Q: What does DFT (PBEsol) give for EuZn3 (Fm-3m, no. 225)?
A: The Fermi-surface average of v_F is 2.562 10⁵ m/s and the highest spin moment of any atom is 6.444 Bohr magnetons.

Task: estimate the DFT (PBEsol) result for a (001) film of TiC (thickness ≈ 13 Å, Nb substituted for the outermost Ti).
Answer: calculated VBM–CBM gap 0.0 eV

Experimentally, Mg0.5Zn0.5O (alloy) has a band gap of 4.5 eV (film, metastable solid solution).
Task: estimate the PBE0@PBE result for the (11-20) surface of MgZnO2 (R-3m) (4.5 Å film).
Answer: calculated VBM–CBM gap 2.7 eV

Task: estimate the DFT (PBE) result for a (001)-oriented surface of YSc2N3 (Cmcm, no. 63) (d_slab = 7.0 Å).
Answer: electron affinity (EA) 2.8 eV

Task: estimate the DFT (PBE) result for Al2InGaO6 (R3, no. 146).
Answer: average volume per atom 10 Å^3/atom

Q: What does PBE+U give for the point defect Ni_{Zn} (site 2 of 2) in MgCd3Zn4O8 (P3m1, no. 156) (25% Ni substitution)?
A: The net magnetic moment of the simulation cell (spin only) is 2 Bohr magnetons and the highest spin moment of any atom is 1.793 Bohr magnetons.

Task: estimate the rev-vdW-DF2 result for a sheet of α-GeSe (2-layer) (remark: doubtful).
Answer: cleavage energy 0.5 J/m2

Task: estimate the DFT-LDA result for a sheet of Janus SnSSe (P3m1) (2 layers) (remark: doubtful).
Answer: VBM depth below vacuum 6.1 eV

Q: What does PBE0 give for the point defect Fe_{Si} in YScSi2O7 (C2, no. 5) (substituted fraction x = 1/6)?
A: The calculated HOMO-LUMO energy gap ΔE_HL is 3.045 eV, the net magnetic moment of the simulation cell (spin only) is 4 Bohr magnetons and the highest spin moment of any atom is 3.060 Bohr magnetons.

Q: What does RPBE give for a (111)-oriented surface of Ag3Pd (Pm-3m, no. 221) (d_slab = 7.1 Å) (remark: doubtful: it includes the strain energy of another functional's geometry)?
A: The E_surf is 0.8 J/m2.

Q: What does PET-OMAD-S+D3(BJ) (machine-learned potential) give for WSTe (Cm)?
A: The average volume per atom is 20 Å^3/atom.

Q: What does DFT (PBEsol) give for the point defect P_{C} (site 5 of 6) in TaSiC2 (P3m1, no. 156) (substituted fraction x = 1/18)?
A: The mean density of states in a window of roughly ±0.4 eV centred on E_F is 0.333 states/eV per atom.

Q: What does DFT-LDA give for CaPbTi2O6 (P4mm, no. 99)?
A: The calculated widest DOS gap near the Fermi level E_F is 1.888 eV and the calculated HOMO-LUMO energy gap ΔE_HL is 1.888 eV.

Task: estimate the DFT (PBE) result for the point defect B_{Ge} (site 2 of 2) in 4H-Ge (substituted fraction x = 1/32).
Answer: cell parameter a 4.017 angstrom, cell length c 13.23 angstrom, average distance from the dopant site to its 4 nearest neighbors 2.187 angstrom and relative change in volume per atom -3.636 %

In the lab, SnO (P4/nmm) shows an electron affinity of 3.8 eV (printed film about 4 nm thick, UPS).
Task: estimate the DFT-LDA result for a sheet of alpha-SnO (P4/nmm) (2 layers).
Answer: electron affinity (EA) 3.7 eV

Q: What does SevenNet-l3i5 (machine-learned potential) give for the point defect As_{Ge} in SnSiGe2 (I-42d, no. 122) (substituted fraction x = 1/16)?
A: The substitution energy is 0.2 eV.

Task: estimate the DFT (PBE) result for the (100) surface of RhIrO4 (Cmmm) (12.8 Å film).
Answer: E_surf 1.5 J/m2

Task: estimate the DFT (PBEsol) result for the point defect Ta_{Zr} in ZrCuSiAs (P4/nmm, no. 129) (substituted fraction x = 1/8).
Answer: mean density of states in a window of roughly ±0.4 eV centred on E_F 0.234 states/eV per atom

Task: estimate the rev-vdW-DF2 result for the neutral point defect V_{W} in WMoTe4 (P-6m2, no. 187) (24-atom cell, μ_i = μ_i(pure element)).
Answer: E_form 2.4 eV

Q: What does DFT (PBEsol) give for BaSrZrO4 (Cmcm) (remark: doubtful)?
A: The electron effective mass m* is 0.52 m_e.

Q: What does DFT (PBEsol) give for LuGaB4 (Cmmm, no. 65) (remark: doubtful)?
A: The mean density of states in a window of roughly ±0.4 eV centred on E_F is 0.127 states/eV per atom.

Q: What does DFT (PBE) give for Ti5Co (R-3m, no. 166) (remark: doubtful: the cell and its end members may not have kept one structure)?
A: The alloy formation energy referenced to the P63/mmc phases of titanium and cobalt is -99.17 meV atom⁻¹.

Task: estimate the DFT (PBEsol) result for a neutral N interstitial in LiHg (R-3m) (32-atom cell, Li-rich).
Answer: E_form 0.6 eV

Task: estimate the MACE-MPA-0 (machine-learned potential) result for the point defect Zr_{Nb} in A15 Nb3Ge (substituted fraction x = 1/24).
Answer: substitution energy 0.0 eV